InSr2NaI4Br2 [P1, no. 1] | r2SCAN meta-GGA | I–neighbour distance averaged over the 4 closest atoms: 3.335 Å